| Compound | Space group | Case | Theory | Remark | Result |
|---|---|---|---|---|---|
| V₄Ru₆ZnIn | I4/mmm | - | GGA-PBEsol | - | ΔH_f -0.25 eV atom⁻¹ |
| In₅P₂As₂Sb | R3m | - | r²SCAN | - | volume 28.6 Å³ per atom |
| Sc₃Pt₂Mg | P4/mmm | - | LDA | - | volume 18.2 Å³ per atom |
| FrBaF3 | Pm-3m | - | OFR2 | - | volume 25.2 Å³ per atom |
| SrAg₂GeS₂Se₂ | C2 | - | GGA-PBEsol | - | ΔH_f -0.71 eV atom⁻¹ |
| In3Ga3As4Sb2 | P3m1 | - | PET-MAD-S 1.6 (machine-learned potential) | - | volume 27.7 Å³ per atom |
| TaW₅Nb₂ | I4/mmm | - | r²SCAN | - | D_calc 16.13 g/cm³; mean nearest-neighbour distance 2.780 Å; unit-cell edge length a 6.421 Å; c 6.420 Å; avg. NN distance at the Nb site (8 neighbors) 2.780 Å |
| PtCd3 | P4/mmm | on the lattice of PtAu3 | BEEF-vdW | - | mean density of states in a window of roughly ±0.2 eV centred on E_F 0.323 states/eV per atom |
| LaCoNiAs₂ | I-4m2 | -1% uniaxial strain along [001] | MACE-MPA-0 (machine-learned potential) | - | energy relative to the unstrained structure 0.327 meV atom⁻¹; axial stress under uniaxial loading (tensile positive) -0.630 GPa |
| ZrZnSn₂ | P4/mmm | at 1.5 GPa | MS-PBEl | - | mean density of states in a window of roughly ±0.2 eV centred on E_F 0.514 states/eV per atom; ⟨v_F⟩ 7.007 10⁵ m/s |
| RhGe₂ | I4/mcm | - | PET-OMAD-S (machine-learned potential) | - | K_0 140 GPa |
| RuSn₂ | I4/mcm | +2% biaxial strain in the (110) plane | PET-OMAD-S (machine-learned potential) | - | lowest q = 0 optical phonon frequency ν_opt (minus sign if imaginary) 71.34 cm^-1 |
| Sc₂CuAuC | P4/mmm | at 4 GPa | MS-PBEl | - | mean density of states in a window of roughly ±0.2 eV centred on E_F 0.491 states/eV per atom |
| Li₄Cl₃Br | Pm-3m | +1.2% biaxial strain in the (001) plane | WC | - | lowest q = 0 optical phonon frequency ν_opt (minus sign if imaginary) 90.66 cm^-1 |
| CoSi2 | I4/mcm | - | WC | - | mean density of states in a window of roughly ±0.2 eV centred on E_F 0.341 states/eV per atom |
| MgPb₃O₄ | P-43m | - | PBEsol+D3 | - | effective mass of electrons 0.79 m_e |
| ZrNb2Mo3 | P4/mmm | - | PET-OMAD-S (machine-learned potential) | without LO-TO splitting | maximum zone-center phonon frequency (no LO-TO splitting) 237 cm^-1 |
| SrZnSi | I4₁md | - | r²SCAN | - | 300 K lattice-scattering resistivity in the basal plane 52.56 uOhm cm; ρ_ph(300 K) along c 413.1 uOhm cm; electron-phonon coupling parameter 0.335; conduction-electron mean free path at 300 K 4.322 nm |
| Na₂CaGeCl₆ | R3 | -2.25% biaxial strain in the (0001) plane | r²SCAN | - | volume 25.2 Å³ per atom |
| Mn₃CoSn₈ | P422 | - | r²SCAN | - | net magnetic moment μ 0.15 μ_B/atom |
| Sc₃In₂N₅ | I4/mmm | - | GGA-PBEsol | - | c13 124.7 GPa; c33 325.9 GPa; c44 133.7 GPa; Hill-averaged Poisson ratio 0.235; longitudinal sound speed in the polycrystalline material 7.741 km/s; transverse acoustic velocity v_T in polycrystalline form 4.557 km/s |
| HfTaSi₂C₄ | P3m1 | - | SevenNet-0 (machine-learned potential) | - | lowest q = 0 optical phonon frequency ν_opt (minus sign if imaginary) 52.49 cm^-1 |
| Cr₂TiNbHf₂N₆ | C2 | - | r²SCAN | - | ΔH_f -1.38 eV atom⁻¹ |
| ScAlN₂ | P4/mmm | +3.6% biaxial strain in the (001) plane | HSE06 | - | calculated smallest valence-to-conduction band gap at the same k-point 1.894 eV |